- bcc Mo(100) with one adsorbed H atom per cell, 159 Å² surface cell: r2SCAN (remark: the bare face reconstructs in this cell) mean length of the Mo–H bonds joining the added atoms to the substrate 1.92 angstrom